DFT results

compound & system & theory & remark & result \\
\hline
bilayer of GaSe-type GaInS2 (S-In-Ga-S from the bottom) on GaSe in AbbA BaaB stacking & atomic planes listed from the bottom, A/B/C for anions, layers strained to share one in-plane unit cell & r2SCAN+rVV10 & not checked against measurements & interlayer gap Δz between the interfacial atomic planes 3.212 Å; electrostatic potential jump from the vacuum below to the vacuum above 328.4 mV; interlayer shear mode (SM) frequency for rigid layers 13.6 cm⁻¹; rigid-layer LBM frequency 26.8 cm⁻¹; electron transfer from the bottom layer to the top layer 1.34 ×10¹² cm⁻² \\
GaN(1-100) with an overlayer of SiO$_{2}$ & Si atom (bonded to 4 O at 1.58 to 1.67 Å; 2.8 Å from the defect's centre; 1.8 Å into the amorphous SiO2 from the interface) at an N vacancy with added 2 H (charge +3; 0.3 Å into the amorphous SiO2 from the interface) in a stack & HSE06 ΔSCF & atoms' shifts narrowly missed their lab check; one small model of the interface; atoms move off their sites; the passivant doesn't stay bonded at the defect; a lower structure may be missing; the frozen core made Si's shifts 12% too large in test molecules & Si 2p BE shift (reference: mean peak position inside the amorphous SiO$_{2}$, defect absent) 1.13 eV \\